First-principles data

[RPBE//rev-vdW-DF2] reaction Mo(CH2CHCH2)Cp(CO)2* → Mo(cyclo[CCHCHCHCH])(CH2CHCH2)(CO)2* + H* on Mo(110) precovered with 1.7 CH2CHCH2 per nm², in-plane cell area 1.75 nm²: transition-state energy relative to the gas-phase reactant = -0.29 eV, change in apparent activation energy relative to the clean surface, both measured from the gas phase = 0.76 eV
[RPBE//rev-vdW-DF2] the reaction Ru(EtCp)(dmpd)* → Ru(dmpd)* + (EtCp)* on Ru(0001) precovered with 5.0 O per nm², 1.59 nm² cell, dmpd: 2,4-dimethylpentadienyl (remark: the saddle is mainly another motion than the bond's breaking): transition-state energy relative to the gas-phase reactant = 2.45 eV
[rev-vdW-DF2] the reaction N2H4* → NH2NH* + H* on Rh(111) precovered with 1.9 acac per nm², 1.57 nm² cell, acac: acetylacetonate (remark: this method missed its lab check on clean surfaces' barriers; the barrier may be too high, as the path starts above the reactants' lowest state; any barrier to entering the layer is left out): transition-state energy relative to the gas-phase reactant = -0.76 eV